N12 run on Zn3V2O8 [Cmce], Te substituting for Zn (site 1 of 2), 1 in 6 finished: cell spin magnetic moment = 2.001 μ_B, largest local magnetic moment (spin contribution) = 0.769 μ_B
TM run on Sc3Zr (0001) surface [P63/mmc], 10.1-Å-thick slab finished: density of states N(E) averaged over approximately EF ± 0.2 eV = 2.119 states/eV per atom
HSE06 run on PbSnS2 (10-10) surface [P-3m1], 8.3-Å-thick slab (remark: doubtful: the cells may differ in a second way, such as a distortion that only some of them made, so their differences needn't come from the stated change) finished: calculated energy band gap = 0.77 eV; vs expt.: bulk PbSnS2 (Pnma): optical gap 1.05 eV
HSE06 run on RuAl2 (001) surface [Fddd], 11.0-Å-thick slab (remark: doubtful: it includes the strain energy of another functional's geometry) finished: surface formation energy = 2.21 J m⁻²
SevenNet-l3i5 (machine-learned potential) run on Mg2Rh5AlB2 [P4/mbm], C substituting for B, 1 in 8 finished: energy of substitution = 2.04 eV
HSE06 run on Au3Ag2Sn2 [C2/m], Cd at the Ag position (Cd_Ag), 1 out of 8 (remark: doubtful: it includes the strain energy of another functional's geometry) finished: energy of substitution = -0.22 eV
r2SCAN+D3(BJ)-ATM run on InPO4 [I41/amd], Cd substituting for In, 1 in 6 finished: calculated maximum bandgap in the neighbourhood of the Fermi energy = 3.753 eV, calculated energy separation between the highest filled and lowest empty states = 0.000 eV; vs expt.: undoped InPO4 (Cmcm): band gap 3.8 eV
HSE06 run on CoAuCu4Sn6 (100) surface [C2/m], 18.7-Å-thick slab (remark: doubtful: it includes the strain energy of another functional's geometry) finished: surface formation energy = 0.99 J m⁻²
r2SCAN+rVV10 run on LiMgFeO3 [C2], neutral Fe vacancy, 36-atom cell, from the pure elements finished: E_form = 4.27 eV
PBEsol run on ordered SnS1.2Se0.8, ultrathin sheet finished: E_vac − E_CBM = 5.23 eV
r2SCAN run on Y3NiAl3 [P-1], neutral native Ni interstitial (Ni_i), 28-atom cell, μi = μi(pure element) finished: E_form = 0.15 eV
AM05 run on Ti2WCu4Al (010) surface [P21/m], 5.0-Å-thick slab finished: work function φ = 3.43 eV
vdW-DF3-opt2 run on ZnGeSbAs [I212121] finished: volume = 25.7 Å³/atom
PBEsol run on W2Fe3Si [P63/mmc], (10-10) surface, 12.2 Å film finished: net magnetization = 0.75 μ_B/atom
HSE06 run on Nb3Cu [P4/nmm], neutral Nb vacancy (next to 5 Cu and 4 Nb), 32-atom cell, Cu-rich (remark: doubtful: it includes the strain energy of another functional's geometry) finished: E_form = 2.82 eV
r2SCAN run on MgIn2 [P-62m] finished: ΔEf = -0.04 eV per atom